Crystal	Space group	Theory	Remark	Result
ordered CsHg0.5Cd0.5Cl3	Fm-3m, No. 225	r²SCAN+rVV10	-	electric field gradient (EFG) V_zz at mercury nuclei 0.00 ×10²¹ V/m²; electric field gradient (EFG) V_zz at cadmium nuclei 0.00 ×10²¹ V/m²
Ba3BiPd	P2_1/m, No. 11	r²SCAN+rVV10	-	ω_p 0.57 eV; √⟨v_F²⟩ 1.65 ×10⁵ m/s; electrical resistivity times electron MFP 278 ×10⁻¹⁶ Ω m²; smallest principal plasma frequency 0.31 eV; ω_p,max 0.77 eV; best-axis ρλ 174 ×10⁻¹⁶ Ω m²
Co0.38Fe0.37B0.25 amorphous alloy	-	r2SCAN	a learned potential made the glass	modulus of elasticity in tension 179.802 GPa
AgAu2In2MgY3	Amm2, No. 38	r2SCAN	-	asymmetry parameter η of the Ag EFG tensor 0.04